| Formula | Space group | Case | Method | Remark | Result | experiment |
|---|---|---|---|---|---|---|
| Ba2YCu3O8 | P4/mmm | -3% biaxial strain in the (001) plane | DFT (PBEsol) | doubtful | D(E) averaged from about 0.4 eV below to about 0.4 eV above EF 0.474 states/eV per atom | - |
| ZrTiV2O8 | C222 | uniaxial strain ∥ [100]: -1.5%, transverse dimensions constant | DFT (PBEsol) | - | D(E) averaged from about 0.4 eV below to about 0.4 eV above EF 0.417 states/eV per atom; spin polarisation in the vicinity of the Fermi level 87.51 %; maximum site-projected spin moment 0.939 μB; strain energy per atom 2.823 meV per atom; tension-positive uniaxial stress -4.775 GPa | - |
| YMn3V3Ge6 | P6mm | - | DFT (PBEsol) | - | D(E) averaged from about 0.4 eV below to about 0.4 eV above EF 0.600 states/eV per atom; spin polarisation in the vicinity of the Fermi level 19.93 %; maximum site-projected spin moment 1.937 μB | - |
| Hf3WSi2 | C2 | - | AM05 | - | D(E) averaged from about 0.4 eV below to about 0.4 eV above EF 0.542 states/eV per atom | - |
| ZrPt3Se8 | P2/m | -0.8% biaxial strain in the (001) plane | PBE+D3(BJ) | - | D(E) averaged from about 0.4 eV below to about 0.4 eV above EF 0.254 states/eV per atom; strain energy per atom 1.105 meV per atom; avg. in-plane stress (+ = tension) -1.041 GPa | - |
| IrAgCuAl9 | P4mm | - | DFT (PBEsol) | - | D(E) averaged from about 0.4 eV below to about 0.4 eV above EF 0.344 states/eV per atom | - |
| Sn5SbAs6 | Cm | ε_biax = +1% in the (100) plane | DFT (PBE) | - | D(E) averaged from about 0.4 eV below to about 0.4 eV above EF 0.397 states/eV per atom; strain energy per atom 1.014 meV per atom; avg. in-plane stress (+ = tension) 0.589 GPa | - |
| Au3Cu5Sn8 | Pm | +3% strain applied along the [001] axis | DFT (PBEsol) | - | D(E) averaged from about 0.4 eV below to about 0.4 eV above EF 0.333 states/eV per atom; strain energy per atom 7.427 meV per atom; tension-positive uniaxial stress 3.709 GPa | - |
| Ge2BiIn3Se8 | C222 | - | DFT (PBE) | - | D(E) averaged from about 0.4 eV below to about 0.4 eV above EF 0.272 states/eV per atom | - |
| ZrNbCN | P4mm | -3% strain applied along the [001] axis | revPBE | - | D(E) averaged from about 0.4 eV below to about 0.4 eV above EF 0.370 states/eV per atom | - |
| Cd7SnS4Se4 | Cmmm | - | r2SCAN meta-GGA | - | D(E) averaged from about 0.4 eV below to about 0.4 eV above EF 0.094 states/eV per atom | - |
| Mn2PdZn | P4/mmm | +1% biaxial strain in the (001) plane | DFT (PBE) | - | D(E) averaged from about 0.4 eV below to about 0.4 eV above EF 0.809 states/eV per atom; maximum site-projected spin moment 3.665 μB; strain energy per atom 0.433 meV per atom; avg. in-plane stress (+ = tension) 0.411 GPa | - |
| HfTaSe2Te2 | Cm | - | PBE+D3(BJ) | doubtful: the average over energy may be far from the value at the Fermi level itself, and can even change the other way | D(E) averaged from about 0.4 eV below to about 0.4 eV above EF 0.478 states/eV per atom | - |
| Nb2MoRu9 | P4/mmm | under 4 GPa | TPSS | - | D(E) averaged from about 0.4 eV below to about 0.4 eV above EF 1.011 states/eV per atom | - |
| Ru5Cu2Al7 | P4/mmm | - | r2SCAN meta-GGA | doubtful: the average over energy may be far from the value at the Fermi level itself, and can even change the other way | D(E) averaged from about 0.4 eV below to about 0.4 eV above EF 0.443 states/eV per atom | - |
| triiron tetraoxide | F-43m | - | revPBE | - | D(E) averaged from about 0.4 eV below to about 0.4 eV above EF 0.603 states/eV per atom; spin polarisation in the vicinity of the Fermi level -54.58 %; maximum site-projected spin moment 3.985 μB | Fe3O4 (Fd-3m): ordered moment = 4 μB (powder, for Fe, 298 K, A (tetrahedral) site, room temperature uncertain) |
| AlBP2 | P-6m2 | - | PBE+D3(BJ) | - | D(E) averaged from about 0.4 eV below to about 0.4 eV above EF 0.290 states/eV per atom | - |
| ordered Zr0.5Ti4.5Ge3 | Amm2 | under 6 GPa | DFT-LDA | - | D(E) averaged from about 0.4 eV below to about 0.4 eV above EF 0.716 states/eV per atom | - |
| Ni7Si4 | P-6m2 | - | PW91 | - | D(E) averaged from about 0.4 eV below to about 0.4 eV above EF 0.504 states/eV per atom | - |
| Ti2Sn2S5Se3 | Pm | -1.6% strain applied along the [100] axis | rev-vdW-DF2 | - | D(E) averaged from about 0.4 eV below to about 0.4 eV above EF 0.298 states/eV per atom; strain energy per atom 1.780 meV per atom; tension-positive uniaxial stress -1.539 GPa | - |
| TaVN2 | P-6 | under 4.5 GPa | DFT-LDA | - | D(E) averaged from about 0.4 eV below to about 0.4 eV above EF 0.215 states/eV per atom | - |
| ordered WGe0.8Si1.2 | Cm | ε_biax = +2% in the (001) plane | r2SCAN meta-GGA | - | D(E) averaged from about 0.4 eV below to about 0.4 eV above EF 0.147 states/eV per atom | - |
| Mn2AuZn | P4/mmm | - | DFT-LDA | - | D(E) averaged from about 0.4 eV below to about 0.4 eV above EF 0.671 states/eV per atom; maximum site-projected spin moment 3.277 μB | - |
| Ti3V2S2Se8 | P3m1 | on the lattice of Zr3V2S2Se8 | PBE+D3(BJ) | - | D(E) averaged from about 0.4 eV below to about 0.4 eV above EF 0.513 states/eV per atom; spin polarisation in the vicinity of the Fermi level 47.75 %; maximum site-projected spin moment 1.216 μB | - |
| Ru4Pt2NiAl7 | P4mm | -2.4% strain applied along the [110] axis | DFT (PBEsol) | - | D(E) averaged from about 0.4 eV below to about 0.4 eV above EF 0.452 states/eV per atom; strain energy per atom 7.366 meV per atom; tension-positive uniaxial stress -7.457 GPa | - |
| Ti3V3Al2C4 | P3m1 | - | DFT (PBEsol) | - | D(E) averaged from about 0.4 eV below to about 0.4 eV above EF 0.453 states/eV per atom | - |
| HfZrVRe3 | P63mc | under biaxial strain of +3% in the (0001) plane, other dimensions fixed | LAK | - | D(E) averaged from about 0.4 eV below to about 0.4 eV above EF 0.643 states/eV per atom | - |
| RuMn3S8 | R-3 | - | optB88-vdW | - | D(E) averaged from about 0.4 eV below to about 0.4 eV above EF 0.437 states/eV per atom; spin polarisation in the vicinity of the Fermi level -92.28 %; maximum site-projected spin moment 1.093 μB | - |
| InLiS | Pma2 | - | rVV10 | - | D(E) averaged from about 0.4 eV below to about 0.4 eV above EF 0.242 states/eV per atom | - |
| Fe6CoNi5 | P4/mmm | - | DFT (PBE) | - | D(E) averaged from about 0.4 eV below to about 0.4 eV above EF 0.804 states/eV per atom; spin polarisation in the vicinity of the Fermi level -39.26 %; maximum site-projected spin moment 2.656 μB | - |
| ZrWMo4N6 | P3m1 | +3% strain applied along the [1-100] axis | r2SCAN meta-GGA | - | D(E) averaged from about 0.4 eV below to about 0.4 eV above EF 0.420 states/eV per atom; strain energy per atom 12.32 meV per atom; tension-positive uniaxial stress 12.88 GPa | - |
| W2Sn2Se3Te5 | P3m1 | - | rev-vdW-DF2 | - | D(E) averaged from about 0.4 eV below to about 0.4 eV above EF 0.398 states/eV per atom | - |